DFT results

[Tersoff (force field)] C3Si5 (P-43m): alloy formation energy referenced to the Fd-3m phases of carbon and silicon = 193.4 meV per atom